Computed values

1. MoTa5Si2 in P-4m2, #115: DFT-PBEsol (remark: doubtful) n(589 nm) 3.697, extinction coefficient at 589 nm 3.094, extinction coefficient at 193 nm 2.499
2. Ni2PtFeCo2 in P4mm, #99: DFT-PBEsol (remark: doubtful) n(589 nm) 2.782, extinction coefficient at 589 nm 4.589
3. CuGeNS in R3m, #160: DFT-PBEsol (remark: doubtful: two programs disagree under PBEsol) n(589 nm) 3.139, extinction coefficient at 193 nm 1.403
4. La2Ir3RhGe4 in P-4m2, at 20 GPa: r²SCAN+rVV10 (remark: doubtful) n(589 nm) 2.955
5. CaFeO2 in P4/mmm: DFT-r2SCAN n(589 nm) 0.883, n(193 nm) 1.728
6. V2FeSi2 in P4/mbm, #127: DFT-r2SCAN n(589 nm) 2.979, n(193 nm) 2.167, extinction coefficient at 193 nm 1.949
7. Ir6CrTa in P4/mmm, #123: DFT-r2SCAN (remark: doubtful) n(589 nm) 4.763
8. PtV in Pm-3m, #221: r²SCAN+rVV10 (remark: doubtful) n(589 nm) 1.616